At the r2SCAN level, Te$_{S}$ in tin(IV) sulfide (SnS$_{2}$) (space group No. 227) (1-in-32 replacement) shows a unit cell dimension a of 10.49 Å, an average distance from the dopant site to its 3 nearest neighbors of 2.861 Å and a change in cell volume per atom of 1.439 %. According to r2SCAN, Sn$_{Sb}$ (site 3 of 3) in Ga$_{7}$AsSb$_{6}$ (space group No. 44) (1-in-12 replacement) has a unit cell dimension a of 4.290 Å, a unit-cell parameter b of 30.11 Å, a c of 6.045 Å, an average distance from the dopant site to its 4 nearest neighbors of 2.604 Å and a change in cell volume per atom of -0.033 %. According to r2SCAN, Pt substituting for Cu in stannite Cu2HgSnSe4 (space group I-42m) (1 in 8) has a unit cell dimension a of 5.851 Å, a c of 11.63 Å, an average distance from the dopant site to its 4 nearest neighbors of 2.469 Å and a change in cell volume per atom of 0.827 %. According to PBEsol, Au$_{5}$Sn$_{4}$ (space group No. 87) has a unit cell dimension a of 10.21 Å, a c of 4.053 Å, a D$_{calc}$ of 11.47 g cm⁻³, an average nearest-neighbour interatomic distance of 2.698 Å and a minimum nearest-neighbour distance of 2.670 Å. At the r2SCAN level, YNi$_{3}$ (space group No. 12) shows a unit cell dimension a of 8.541 Å, a unit-cell parameter b of 4.930 Å and a c of 8.534 Å. At the r2SCAN level, Cd$_{Zn}$ in Zn$_{4}$B$_{6}$O$_{13}$ (space group No. 217) (1-in-8 replacement) shows a unit cell dimension a of 7.503 Å, an average distance from the dopant site to its 4 nearest neighbors of 2.143 Å and a change in cell volume per atom of 1.642 %. At the r2SCAN level, Ag substituting for Mg in Ba2MgH6 (space group Fm-3m) (1 in 8) shows a unit cell dimension a of 8.094 Å, an average distance from the dopant site to its 6 nearest neighbors of 1.894 Å and a change in cell volume per atom of 0.154 %. At the r2SCAN level, Sn$_{In}$ in Ti$_{6}$In$_{2}$N (space group No. 123) (1-in-8 replacement) shows a unit cell dimension a of 4.166 Å, a c of 8.342 Å, an average distance from the dopant site to its 12 nearest neighbors of 2.932 Å and a change in cell volume per atom of -0.006 %. At the r2SCAN level, Sn$_{Ge}$ in La$_{2}$Ir$_{4}$GeAs$_{3}$ (space group No. 115) (1-in-4 replacement) shows a unit cell dimension a of 4.287 Å, a c of 10.23 Å, an average distance from the dopant site to its 4 nearest neighbors of 2.580 Å and a change in cell volume per atom of 0.975 %. According to r2SCAN, TiNb$_{2}$Al$_{9}$ (space group No. 69) has a unit cell dimension a of 5.417 Å, a unit-cell parameter b of 8.584 Å and a c of 16.24 Å. According to r2SCAN, GaAl$_{3}$B$_{2}$P$_{6}$ (space group No. 5) has a unit cell dimension a of 5.105 Å, a unit-cell parameter b of 15.99 Å and a c of 5.106 Å. According to PBEsol, Se$_{S}$ in monoclinic AgCNS (1-in-8 replacement) has a unit cell dimension a of 9.237 Å, a unit-cell parameter b of 7.846 Å, a c of 7.832 Å, a mean nearest-neighbor distance d$_{NN}$ of the dopant site of 1.805 Å and a change in cell volume per atom of 1.268 %. At the HSE06 level, LaSc$_{2}$BiO$_{6}$ (space group No. 25) shows a unit cell dimension a of 3.801 Å, a unit-cell parameter b of 7.807 Å and a c of 5.079 Å. According to PBEsol, Hf$_{Pu}$ in PuRu$_{2}$Si$_{2}$ (space group No. 139) (1-in-5 replacement) has a unit cell dimension a of 4.090 Å, a c of 9.576 Å, an average distance from the dopant site to its 16 nearest neighbors of 3.128 Å and a change in cell volume per atom of -1.562 %. At the r2SCAN level, P$_{B}$ (7-fold site) in NiB$_{4}$ (space group No. 166) (1-in-52 replacement) shows a unit cell dimension a of 2.925 Å, a c of 14.96 Å, an average distance from the dopant site to its 7 nearest neighbors of 2.096 Å and a change in cell volume per atom of 1.640 %. In experiments on Y2Co17 (R-3m), a = 8.344, c = 12.192 Å (Th2Zn17 type). According to r2SCAN, Y$_{2}$Co$_{17}$ (space group No. 166) has a unit cell dimension a of 8.265 Å and a c of 12.10 Å.